First-principles data

bare Ru(0001), C atom (in CH3; bonded to 3 H, and to 3 Ru of the surface) of reacted AlMe2Cl (split into CH3Al (on Ru), CH3 (on Ru) and Cl (on Ru)), coverage 0.99 per nm² / r2SCAN on r2SCAN+rVV10 geometries (remark: other products may be lower) / Bader charge of C (ground state) -0.47 e / Bader charge of C (with the core hole, counting its charge) -1.19 e / adsorbate's gain of Bader electrons with the core hole (which overstates the charge transfer) 0.70